DFT results

Crystal & System & Functional & Average Fermi velocity [×10⁵ m/s] \\
\hline
α-NbPt$_{3}$ & r²SCAN geometry, a < c < b setting & LAK & 4.51 \\